r²SCAN with HSE06 band edges gives substitutional S on the O site (SO) in orthorhombic BeSeO3·H2O (P212121, orthorhombic) (Wyckoff site 4a, x = 0.21, y = 0.83, z = 0.88) a ZPL energy for electron capture by the +1 charge state of 5.13 eV, a Franck-Condon shift dFC for capture of an electron by a center of charge +1 of 0.79 eV, a mean phonon energy Eph for capture of an electron by the +1 charge state of 93 meV, a classical barrier for nonradiative electron capture in the +1 charge state of 5.97 eV, an emission peak energy for radiative electron capture in charge state +1 of 4.34 eV and a PL band width W(300 K) for electron capture by the +1 state of 0.66 eV.
r2SCAN meta-GGA predicts that the (112) surface of W2NiB2 (Immm) (ending in B over W) has a mean of the two principal surface stresses (tension positive) of 4.9 N/m.